Simulation summary

Calculations on an F atom (bonded to Al; accepting 2 H bonds from O) of intact adsorbed AlMe2F on hydroxylated α-Al2O3(0001) surface with 15.3 bridging OH groups per nm² (0.73 nm⁻² coverage) with HSE06 ΔSCF on r²SCAN+rVV10 geometries (remark: not checked against measurements) yield a core-level F 1s binding-energy shift (relative to F bonded to Al in gaseous AlMe2F) of -2.02 eV. With HSE06 ΔSCF on r²SCAN+rVV10 geometries, we obtain for an F atom (bonded to Si of the surface) of reacted F2 (split into F (on Si) and FHO (with OH from the slab, with no bond to the surface)) on α-cristobalite SiO2(101) surface with 4.9 single silanol groups per nm² (0.61 nm⁻² coverage) (remark: not checked against measurements; other products may be lower) a ΔBE(F 1s) vs. F bonded to F in F2(g) of -4.34 eV. With PBEsol ΔSCF on r²SCAN geometries, we obtain for the (F_i + Bi_Si) complex in diamond cubic Si (space group Fd-3m, no. 227) (charge 0, atom: F with 1 Si at 1.73 Å, part of the defect) (remark: such values missed their lab check, which had only other elements; one k-point can split like atoms by about 0.3 eV) a F 1s core-level binding energy shift relative to interstitial F in charge state +1 of -3.01 eV. Calculations on an F atom (bonded to Si; one of 2 alike) of intact adsorbed SiF4 on hydroxylated (-111) face of monoclinic-phase HfO2 bearing 2.3 terminal and 2.3 bridging OH groups per square nanometer (0.76 nm⁻² coverage) with r²SCAN ΔSCF on r²SCAN+rVV10 geometries (remark: not checked against measurements) yield a F 1s binding energy shift relative to F bonded to Si in gas-phase SiF4 of -4.04 eV, a ΔBE_initial(F 1s) vs. F bonded to Si in SiF4(g) of -2.64 eV and a final-state term of ΔBE(F 1s) vs. gas-phase SiF4 (reference F bonded to Si) of -1.40 eV. With PBEsol ΔSCF on r²SCAN+rVV10 geometries, we obtain for an F atom (bonded to Mo, and to Al of the surface; F-Mo 2.09 Å, F-surface Al 1.85 Å; one of 2 alike) of intact adsorbed MoF6 on pristine RuAl(110) (1.00 nm⁻² coverage) (remark: not checked against measurements; partly dissociated, with a bond stretched by over 18%; at best metastable, as a reacted form is lower) a F 1s BE shift (after adding the work function of the surface without adsorbates, reference: F attached to Mo in MoF6 vapor) of -3.47 eV. Calculations on an F atom (in F4H2NW; bonded to W; accepting an H bond from N; one of 3 alike) of the adsorbed product of the step N-WF5* + NH3 → N-WF4(NH2)* + HF (earlier: WF6 binds at N-H and loses F as HF) on β-Si3N4(0001) surface with 6.0 NH2 and 6.0 NH groups per nm² (0.67 nm⁻² coverage) with PBEsol ΔSCF on r²SCAN+rVV10 geometries (remark: not checked against measurements; the product may have lower forms) yield a F 1s binding energy shift relative to F bonded to W in gas-phase WF6 of -5.11 eV. With HSE06 ΔSCF on r²SCAN geometries, we obtain for the (F_O + C_O) complex in m-ZrO2 (charge -1, on the O site with 4 Zr at 2.15 to 2.27 Å and the O site with 3 Zr at 2.05 to 2.16 Å, atom: F with 3 Zr at 2.11 to 2.35 Å, 3 O at 2.56 to 2.71 Å and 1 C at 2.61 Å, part of the defect) (remark: such values missed their lab check, which had only other elements) a F 1s core-level binding energy shift relative to substitutional F on the O site in charge state +1 of -0.87 eV. With HSE06 ΔSCF on r²SCAN+rVV10 geometries, we obtain for an F atom (bonded to Si, and to Zn of the surface) of intact adsorbed SiF4 on bare a-InGaZnO4 (0.86 nm⁻² coverage) (remark: not checked against measurements; one small patch, and a learned potential made the glass) a F 1s binding energy shift relative to F bonded to Si in gas-phase SiF4 of -2.99 eV. Calculations on P on C's site next to interstitial F in 4H-SiC (space group P63mc) (4H polytype, charge 0, on the C site with 4 Si at 1.88 to 1.90 Å, atom: F with 3 Si at 1.88 to 2.01 Å, 1 P at 2.25 Å and 5 C at 2.28 to 2.34 Å, part of the defect) with PBEsol ΔSCF on r²SCAN geometries (remark: such values missed their lab check, which had only other elements) yield a F 1s core-level binding energy shift relative to substitutional F on the C site in charge state +1 of -2.37 eV.